{"compound": "C16H14S2", "space_group": "#2", "method": "r2SCAN+SOC", "valence spin splitting [meV]": 0.00, "valence spin splitting coefficient α [eV Å]": 0.00, "conduction spin splitting [meV]": 0.00, "conduction spin splitting coefficient α [eV Å]": 0.00}
{"compound": "C12H10Cl2N2Zn", "space_group": "P-1", "method": "r2SCAN+SOC", "valence spin splitting [meV]": 0.00, "valence spin splitting coefficient α [eV Å]": 0.00, "conduction spin splitting [meV]": 0.00, "conduction spin splitting coefficient α [eV Å]": 0.00}